r2SCAN+rVV10 run on Ba3Pd4Bi4 [Immm] finished: ⟨ε2^inter⟩ (800–2500 nm) = 21
r2SCAN run on TmNiGe2 [Cmcm] finished: bulk modulus K = 114 GPa
r2SCAN+rVV10 shifted to the HSE06 gap run on Ba3InCmS6 [R-3c] finished: optical absorption edge at 1 μm⁻¹ (direct transitions only) = 3.52 eV, theoretical absorption onset energy minus bandgap = 0.14 eV, optical absorption edge at 10 μm⁻¹ (direct transitions only) = 3.78 eV, optical absorption coefficient for vertical transitions at a wavelength of 589 nm = 0.00 per μm, ideal solar conversion efficiency of a 0.5 micron thick PV cell without phonon-assisted absorption = 1.2 %
r2SCAN run on ZrCu [P21/m] finished: PDOS(EF) of zirconium 4d orbitals per eV per atom of Zr = 1.27, PDOS(EF) of copper 3d orbitals per eV per atom of Cu = 0.16
r2SCAN run on In6Sn2Bi [C2/c] finished: DOS at the Fermi level (SOC included) = 0.44 per eV per atom
r2SCAN run on Ba2Mg2SnSi [P4mm] finished: bulk modulus K = 34 GPa
r2SCAN run on HfNb2Mo8 [C2/m] finished: theoretical E_gap = 0.0 eV
r2SCAN run on RbTl3(SeO4)2 [P-3m1] finished: EFG Vzz (Rb) = -4.87 ×10²¹ V/m², EFG asymmetry (Rb) = 0.00, unsigned quadrupole coupling constant (QCC) of Rb = 15.7 MHz, highest Rb NQR frequency = 7.85 MHz, EFG Vzz (Se) = -0.062 ×10²¹ V/m², EFG asymmetry (Se) = 0.00
r2SCAN run on Nb6CrRu5 [Cmmm] finished: ⟨ε2^inter⟩ (800–2500 nm) = 51
r2SCAN+rVV10 run on Y3SI7 [P3m1] finished: Y 4d PDOS per atom integrated over occupied states = 1.8, S 3p PDOS per atom integrated over occupied states = 4.7, occupied S 3p band centre relative to the VBM = -1.60 eV, I 5p PDOS per atom integrated over occupied states = 5.3, occupied I 5p band centre relative to the VBM = -1.44 eV
r2SCAN+rVV10 run on Sr4GaAs4 [P42/nmc] finished: volume-normalised absorption cross-section of a small spherical particle in water over 400–700 nm = 7.6 μm²/μm³, volume-normalised absorption cross-section of a small spherical particle in water over 700–1350 nm = 7.0 μm²/μm³
r2SCAN+U run on MnAl6Si4O19 [P21/m] finished: energy above hull (E_hull) = 74 meV atom⁻¹, volumetric mass density = 3.47 g/cm3
r2SCAN run on Ba2Pd4ZnSb3 [P-4m2] finished: hyperbolic spectral bandwidth Δ(ħω) = 0.00 eV, ⟨ε2^inter⟩ (800–2500 nm) = 24
r2SCAN run on Bi2(O2)F6 [P21/c] finished: energy above hull (E_hull) = 95 meV atom⁻¹, energy of cohesion = 3.55 eV per atom, volumetric mass density = 6.18 g/cm3, SOC-corrected formation energy = -1.884 eV per atom
r2SCAN run on Ho2Si2O7 [P-1] finished: elastic tensor component C24 = -5.2 GPa, elastic tensor component C25 = 8.2 GPa, elastic tensor component C26 = 2.5 GPa, elastic tensor component C34 = -3.3 GPa, elastic tensor component C35 = 13.3 GPa, elastic tensor component C36 = 1.4 GPa
r2SCAN+rVV10 run on C18H20Cl6N2O2Pt [P-1] finished: elastic tensor component C24 = 2.0 GPa, elastic tensor component C25 = -0.9 GPa, elastic tensor component C26 = 2.2 GPa, elastic tensor component C34 = -4.5 GPa, elastic tensor component C35 = 0.1 GPa, elastic tensor component C36 = 3.6 GPa
r2SCAN run on Mn2Cu5Au5 [C2/m] finished: PDOS(EF) of manganese 3d orbitals per eV per atom of Mn = 0.33, PDOS(EF) of copper 3d orbitals per eV per atom of Cu = 0.10, PDOS(EF) of gold 5d orbitals per eV per atom of Au = 0.075
r2SCAN+rVV10 shifted to the HSE06 gap run on Rb3K2InBr6 [C2/m] finished: zero-frequency electronic refractive index = 1.73, high-frequency dielectric constant ε∞ = 2.98, optical constant n at 589 nm = 1.77, optical birefringence (λ → ∞) = 0.006, birefringence Δn at 589 nm = 0.005, νd = 22
r2SCAN run on NbPd9Au2 [P4/mmm] finished: elastic tensor component C11 = 226 GPa, elastic tensor component C12 = 174 GPa, elastic tensor component C13 = 157 GPa, elastic tensor component C33 = 227 GPa, elastic tensor component C44 = 76.6 GPa, elastic tensor component C66 = 90.6 GPa
r2SCAN+U shifted to the HSE06 gap run on SrNi2(AsO4)2·2H2O [C2/m] finished: zero-frequency electronic refractive index = 1.76, high-frequency dielectric constant ε∞ = 3.11, optical constant n at 589 nm = 1.78, optical birefringence (λ → ∞) = 0.034, birefringence Δn at 589 nm = 0.035, νd = 50
r2SCAN run on TiAsS [Immm] finished: interband part of Im ε(ω) at a photon energy of 3 eV = 19, interband part of Im ε(ω) at a photon energy of 5 eV = 10
r2SCAN run on Pd8Ga2Bi [C2/m] finished: ωp = 4.84 eV, r.m.s. Fermi speed = 5.72 ×10⁵ m/s, ρ·λ = 13.6 ×10⁻¹⁶ Ω m², lowest free-carrier plasma energy = 4.30 eV, ħω_p (max) = 5.49 eV, ρλ product along the best axis = 11.4 ×10⁻¹⁶ Ω m²
r2SCAN+rVV10 run on TcCl2F2 [Immm] finished: E_form = -1.7 eV per atom
r2SCAN run on SrCa2Cu9 [R-3m] finished: unscreened Drude plasma frequency ħω_p = 4.25 eV, lowest bare plasma energy over all polarisations = 3.96 eV, lowest-energy plasmon = 8.79 eV, negative of the ratio of the real to the imaginary part of the permittivity at 633 nm = 1.2, solar absorptance of an opaque sample = 27 %, luminous transmittance of a 10 nm thick film = 41 %